- amorphous InGaZnO4, 13 O atoms (those within 4 Å of the defect) at an O vacancy (charge 0; the missing O was bonded to 1 In, 1 Ga and 1 Zn; nearest metals Zn at 1.7 Å, Ga at 1.7 Å, In at 2.5 Å, Ga at 2.6 Å and In at 2.9 Å): DFT (r2SCAN) (remark: not checked against measurements; a learned potential made the glass; includes a lasting rearrangement of the glass) mean initial-state O 1s binding-energy shift (relative to the same atoms without the defect) -0.03 eV